Calculated properties

SevenNet-l3i5+D3(BJ) (machine-learned potential) predicts that CaInAlSe4 (space group I-4, no. 82) has a volume of 27.9 A^3/atom.